{"formula": "InP", "case": "complex of a Be dopant on an In site and an O dopant on a P site, charge +2, atom: Be with 1 O at 1.50 Å and 2 P at 2.14 Å, part of the defect", "xc": "r2SCAN ΔSCF", "remark": "such values missed their lab check, which had only other elements; one k-point can split like atoms by about 0.3 eV; functionals differ on Be's initial-state shifts", "initial-state Be 1s binding-energy shift with respect to the Be_In defect with charge -1 [eV]": 0.14, "Be 1s XPS shift due to final-state effects (referenced to beryllium substituting for indium in the -1 charge state) [eV]": 0.79}
{"formula": "wurtzite GaN", "sg": "P63mc", "case": "As on N's site next to Be on Ga's site, charge +1, atom: Be with 3 N at 1.68 to 1.74 Å and 1 As at 2.21 Å, part of the defect", "xc": "r2SCAN ΔSCF", "remark": "such values missed their lab check, which had only other elements; functionals differ on Be's initial-state shifts", "initial-state Be 1s binding-energy shift with respect to the Be_Ga defect with charge -1 [eV]": 0.90, "Be 1s XPS shift due to final-state effects (referenced to beryllium substituting for gallium in the -1 charge state) [eV]": -0.10}
{"formula": "wurtzite BeO", "sg": "P63mc", "case": "F on O's site next to a vacancy of O, charge -1, atom: Be with 2 O at 1.80 Å and 4 Be at 2.11 to 2.21 Å, 1.1 Å from the defect", "xc": "r2SCAN ΔSCF", "remark": "such values missed their lab check, which had only other elements; functionals differ on Be's initial-state shifts", "Be 1s initial-state CLS vs. defect-free bulk [eV]": -1.84, "core-hole screening component of the beryllium 1s XPS chemical shift vs. the defect-free crystal [eV]": -1.43}